DFT results

Q: What does r2SCAN+rVV10 give for monoclinic Tl2SiS3 in #12?
A: The electric field gradient V_zz at Si is -2.45 ×10²¹ V/m² and the asymmetry parameter of the electric field gradient at Si is 0.98.

Task: estimate the r2SCAN+rVV10 result for Ba3AsN in Pnma.
Answer: electric field gradient V_zz at As -2.80 ×10²¹ V/m², asymmetry parameter of the electric field gradient at As 1, magnitude of e²qQ/h at the As site 21.0 MHz, highest pure quadrupole resonance frequency of arsenic 12.1 MHz, electric field gradient V_zz at N 0.43 ×10²¹ V/m² and asymmetry parameter of the electric field gradient at N 0.30

Q: What does r2SCAN+rVV10 give for AgPbCl3 in Cm?
A: The electric field gradient V_zz at Ag is -2.75 ×10²¹ V/m², the asymmetry parameter of the electric field gradient at Ag is 0.42, the electric field gradient V_zz at Pb is 3.24 ×10²¹ V/m² and the asymmetry parameter of the electric field gradient at Pb is 0.36.

Q: What does r2SCAN give for monoclinic Sc6Si2PSe3 in #12?
A: The electric field gradient V_zz at Si is -0.37 ×10²¹ V/m², the asymmetry parameter of the electric field gradient at Si is 0.44, the electric field gradient V_zz at P is -0.24 ×10²¹ V/m² and the asymmetry parameter of the electric field gradient at P is 0.37.

Task: estimate the r2SCAN result for monoclinic Au2InSn in #6.
Answer: electric field gradient V_zz at In -5.50 ×10²¹ V/m², asymmetry parameter of the electric field gradient at In 0.34, magnitude of e²qQ/h at the In site 103 MHz, highest pure quadrupole resonance frequency of indium 16.9 MHz, electric field gradient V_zz at Sn -4.76 ×10²¹ V/m² and asymmetry parameter of the electric field gradient at Sn 0.43

Task: estimate the r2SCAN result for cubic Sm2MnGa6 in #225.
Answer: electric field gradient V_zz at Sm 0.00 ×10²¹ V/m², electric field gradient V_zz at Mn 0.00 ×10²¹ V/m², electric field gradient V_zz at Ga -1.22 ×10²¹ V/m², asymmetry parameter of the electric field gradient at Ga 0.00, magnitude of e²qQ/h at the Ga site 5.06 MHz and highest pure quadrupole resonance frequency of gallium 2.53 MHz

Task: estimate the r2SCAN+rVV10 result for rhombohedral FrK2Cu3As2 in #166.
Answer: electric field gradient V_zz at Fr -12.6 ×10²¹ V/m², asymmetry parameter of the electric field gradient at Fr 0.00, electric field gradient V_zz at K 1.31 ×10²¹ V/m², asymmetry parameter of the electric field gradient at K 0.00, magnitude of e²qQ/h at the K site 1.90 MHz and highest pure quadrupole resonance frequency of potassium 0.952 MHz

Q: What does r2SCAN+U give for monoclinic Ba2CuZnFe2F14 in #15?
A: The electric field gradient V_zz at Ba is -4.37 ×10²¹ V/m², the asymmetry parameter of the electric field gradient at Ba is 0.41, the magnitude of e²qQ/h at the Ba site is 25.0 MHz, the highest pure quadrupole resonance frequency of barium is 12.8 MHz, the electric field gradient V_zz at Cu is -23.6 ×10²¹ V/m² and the asymmetry parameter of the electric field gradient at Cu is 0.43.

Q: What does r2SCAN give for hexagonal YScB4 in #191?
A: The electric field gradient V_zz at Y is -1.56 ×10²¹ V/m², the asymmetry parameter of the electric field gradient at Y is 0.00, the electric field gradient V_zz at Sc is 1.04 ×10²¹ V/m², the asymmetry parameter of the electric field gradient at Sc is 0.00, the magnitude of e²qQ/h at the Sc site is 5.52 MHz and the highest pure quadrupole resonance frequency of scandium is 1.18 MHz.

Task: estimate the r2SCAN result for monoclinic MgAg4Sb in #12.
Answer: electric field gradient V_zz at Mg 0.63 ×10²¹ V/m², asymmetry parameter of the electric field gradient at Mg 0.93, magnitude of e²qQ/h at the Mg site 3.05 MHz, highest pure quadrupole resonance frequency of magnesium 0.817 MHz, electric field gradient V_zz at Sb -12.8 ×10²¹ V/m² and asymmetry parameter of the electric field gradient at Sb 0.32

Q: What does r2SCAN give for orthorhombic Ti3NiPt2 in #65?
A: The electric field gradient V_zz at Ni is -2.36 ×10²¹ V/m², the asymmetry parameter of the electric field gradient at Ni is 0.05, the magnitude of e²qQ/h at the Ni site is 9.23 MHz and the highest pure quadrupole resonance frequency of nickel is 4.61 MHz.

Q: What does r2SCAN give for tetragonal Co2NiRh in #119?
A: The electric field gradient V_zz at Ni is -0.05 ×10²¹ V/m², the asymmetry parameter of the electric field gradient at Ni is 0.00, the magnitude of e²qQ/h at the Ni site is 0.192 MHz, the highest pure quadrupole resonance frequency of nickel is 0.096 MHz, the electric field gradient V_zz at Rh is 0.06 ×10²¹ V/m² and the asymmetry parameter of the electric field gradient at Rh is 0.00.

Q: What does r2SCAN+U+rVV10 give for C2H14F2Fe2N2O10S2 in P-1?
A: The electric field gradient V_zz at N is 2.38 ×10²¹ V/m², the asymmetry parameter of the electric field gradient at N is 0.05, the magnitude of e²qQ/h at the N site is 1.18 MHz, the highest pure quadrupole resonance frequency of nitrogen is 0.898 MHz, the electric field gradient V_zz at C is 3.63 ×10²¹ V/m² and the asymmetry parameter of the electric field gradient at C is 0.31.

Q: What does r2SCAN+U give for orthorhombic Li5MnCl8 in #65?
A: The electric field gradient V_zz at Mn is -3.89 ×10²¹ V/m², the asymmetry parameter of the electric field gradient at Mn is 0.02, the magnitude of e²qQ/h at the Mn site is 31.0 MHz and the highest pure quadrupole resonance frequency of manganese is 9.30 MHz.

Q: What does r2SCAN+U give for triclinic Co3OF5 in #2?
A: The electric field gradient V_zz at O is -3.36 ×10²¹ V/m², the asymmetry parameter of the electric field gradient at O is 0.51, the magnitude of e²qQ/h at the O site is 2.08 MHz and the highest pure quadrupole resonance frequency of oxygen is 0.596 MHz.

Task: estimate the r2SCAN+rVV10 result for orthorhombic BaGdAgTe2Se in #63.
Answer: electric field gradient V_zz at Ag -0.99 ×10²¹ V/m², asymmetry parameter of the electric field gradient at Ag 0.11, electric field gradient V_zz at Ba 0.98 ×10²¹ V/m², asymmetry parameter of the electric field gradient at Ba 0.03, magnitude of e²qQ/h at the Ba site 5.60 MHz and highest pure quadrupole resonance frequency of barium 2.80 MHz

Task: estimate the r2SCAN+rVV10 result for orthorhombic Na2PbBr4 in #65.
Answer: electric field gradient V_zz at Na 0.133 ×10²¹ V/m², asymmetry parameter of the electric field gradient at Na 0.18, magnitude of e²qQ/h at the Na site 0.334 MHz, highest pure quadrupole resonance frequency of sodium 0.168 MHz, electric field gradient V_zz at Pb 1.74 ×10²¹ V/m² and asymmetry parameter of the electric field gradient at Pb 0.28

Q: What does r2SCAN give for triclinic MnAl2Se3S in #1?
A: The electric field gradient V_zz at Mn is 1.89 ×10²¹ V/m², the asymmetry parameter of the electric field gradient at Mn is 0.69, the magnitude of e²qQ/h at the Mn site is 15.1 MHz, the highest pure quadrupole resonance frequency of manganese is 4.21 MHz, the electric field gradient V_zz at S is -7.17 ×10²¹ V/m² and the asymmetry parameter of the electric field gradient at S is 0.59.

Q: What does r2SCAN give for tetragonal Ti3PdAl4 in #123?
A: The electric field gradient V_zz at Pd is 5.96 ×10²¹ V/m², the asymmetry parameter of the electric field gradient at Pd is 0.00, the magnitude of e²qQ/h at the Pd site is 95.1 MHz and the highest pure quadrupole resonance frequency of palladium is 28.5 MHz.

Q: What does r2SCAN give for NbV2Rh in P42/mmc?
A: The electric field gradient V_zz at Nb is 13.9 ×10²¹ V/m², the asymmetry parameter of the electric field gradient at Nb is 0.00, the magnitude of e²qQ/h at the Nb site is 108 MHz, the highest pure quadrupole resonance frequency of niobium is 18.0 MHz, the electric field gradient V_zz at V is -1.11 ×10²¹ V/m² and the asymmetry parameter of the electric field gradient at V is 0.34.

Task: estimate the r2SCAN+rVV10 result for KMgAsO4·6H2O in Pmn21.
Answer: electric field gradient V_zz at K 1.85 ×10²¹ V/m², asymmetry parameter of the electric field gradient at K 0.67, magnitude of e²qQ/h at the K site 2.70 MHz, highest pure quadrupole resonance frequency of potassium 1.45 MHz, electric field gradient V_zz at Mg 0.52 ×10²¹ V/m² and asymmetry parameter of the electric field gradient at Mg 0.56

Task: estimate the r2SCAN result for LaPdAuSn2 in P21/m.
Answer: electric field gradient V_zz at La 3.36 ×10²¹ V/m², asymmetry parameter of the electric field gradient at La 0.05, magnitude of e²qQ/h at the La site 16.8 MHz, highest pure quadrupole resonance frequency of lanthanum 3.59 MHz, electric field gradient V_zz at Pd -0.66 ×10²¹ V/m² and asymmetry parameter of the electric field gradient at Pd 0.31

Task: estimate the r2SCAN result for Sc6MgAl in P4/mmm.
Answer: electric field gradient V_zz at Mg -0.30 ×10²¹ V/m², asymmetry parameter of the electric field gradient at Mg 0.00, magnitude of e²qQ/h at the Mg site 1.43 MHz, highest pure quadrupole resonance frequency of magnesium 0.430 MHz and electric field gradient V_zz at Al 0.02 ×10²¹ V/m²

Task: estimate the r2SCAN+rVV10 result for C10H10N2S6Zn in C2/c.
Answer: electric field gradient V_zz at N -6.14 ×10²¹ V/m², asymmetry parameter of the electric field gradient at N 0.13, magnitude of e²qQ/h at the N site 3.03 MHz, highest pure quadrupole resonance frequency of nitrogen 2.37 MHz, electric field gradient V_zz at Zn -2.30 ×10²¹ V/m² and asymmetry parameter of the electric field gradient at Zn 0.05

Task: estimate the r2SCAN result for tetragonal Ca2Pd2Au5In in #127.
Answer: electric field gradient V_zz at Ca -2.30 ×10²¹ V/m², asymmetry parameter of the electric field gradient at Ca 0.71, magnitude of e²qQ/h at the Ca site 2.27 MHz, highest pure quadrupole resonance frequency of calcium 0.460 MHz, electric field gradient V_zz at Pd -7.59 ×10²¹ V/m² and asymmetry parameter of the electric field gradient at Pd 0.64

Q: What does r2SCAN+rVV10 give for C14H10CuN6O4 in Cc?
A: The electric field gradient V_zz at Cu is -16.6 ×10²¹ V/m², the asymmetry parameter of the electric field gradient at Cu is 0.06, the magnitude of e²qQ/h at the Cu site is 88.6 MHz and the highest pure quadrupole resonance frequency of copper is 44.3 MHz.

Task: estimate the r2SCAN result for tetragonal NbRhIrIn in #119.
Answer: electric field gradient V_zz at In 4.14 ×10²¹ V/m², asymmetry parameter of the electric field gradient at In 0.00, magnitude of e²qQ/h at the In site 77.4 MHz and highest pure quadrupole resonance frequency of indium 12.9 MHz

Task: estimate the r2SCAN+rVV10 result for monoclinic AgInBr5 in #15.
Answer: electric field gradient V_zz at Ag 6.85 ×10²¹ V/m², asymmetry parameter of the electric field gradient at Ag 0.96, electric field gradient V_zz at In 7.82 ×10²¹ V/m², asymmetry parameter of the electric field gradient at In 0.46, magnitude of e²qQ/h at the In site 146 MHz and highest pure quadrupole resonance frequency of indium 23.9 MHz

Q: What does r2SCAN give for SmMnSbO in P4/nmm?
A: The electric field gradient V_zz at Mn is 1.37 ×10²¹ V/m², the asymmetry parameter of the electric field gradient at Mn is 0.00, the magnitude of e²qQ/h at the Mn site is 10.9 MHz, the highest pure quadrupole resonance frequency of manganese is 3.27 MHz, the electric field gradient V_zz at Sb is -3.49 ×10²¹ V/m² and the asymmetry parameter of the electric field gradient at Sb is 0.00.

Q: What does r2SCAN+rVV10 give for Y6Sb3As2Te in C2/m?
A: The electric field gradient V_zz at As is -1.13 ×10²¹ V/m², the asymmetry parameter of the electric field gradient at As is 0.44, the magnitude of e²qQ/h at the As site is 8.49 MHz, the highest pure quadrupole resonance frequency of arsenic is 4.38 MHz, the electric field gradient V_zz at Te is -2.94 ×10²¹ V/m² and the asymmetry parameter of the electric field gradient at Te is 0.58.

Task: estimate the r2SCAN result for orthorhombic HfFeSi in #62.
Answer: electric field gradient V_zz at Hf -5.99 ×10²¹ V/m², asymmetry parameter of the electric field gradient at Hf 0.24, magnitude of e²qQ/h at the Hf site 488 MHz, highest pure quadrupole resonance frequency of hafnium 104 MHz, electric field gradient V_zz at Fe 2.33 ×10²¹ V/m² and asymmetry parameter of the electric field gradient at Fe 0.18

Task: estimate the r2SCAN result for tetragonal Sc2Rh5SnGe2 in #127.
Answer: electric field gradient V_zz at Sc 2.24 ×10²¹ V/m², asymmetry parameter of the electric field gradient at Sc 0.29, magnitude of e²qQ/h at the Sc site 11.9 MHz, highest pure quadrupole resonance frequency of scandium 2.54 MHz, electric field gradient V_zz at Sn -0.64 ×10²¹ V/m² and asymmetry parameter of the electric field gradient at Sn 0.00